V2GaC [R-3m], (11-20) surface, 5.8 Å film by BLYP -> WF 3.38 eV